Calculated properties

- TiAs$_2$O$_7$ [C2/c, monoclinic]: r2SCAN electronic permittivity 4.00, ionic permittivity 13.1, refractive index 2.00, birefringence 0.117, reflectance below the gap 0.111, electronic polarisability 15.1 Å³ per formula unit